DFT results

According to rVV10, a free-standing 2D crystal of MnPSe₃ (C2/m, no. 12) (2L) (remark: not the ground state) has an average nearest-neighbour interatomic distance of 2.340 Å, a geometric thickness (center to center of the outermost atoms) of 10.20 Å and a mean spacing of neighbouring layers of 6.759 Å.
According to GGA-PBEsol, Mn substituting for Cu (site 2 of 2) in Cu2CdSiSe4 (I-4) (25% Mn) has a computed gap between the highest occupied and lowest unoccupied levels of 0.000 eV.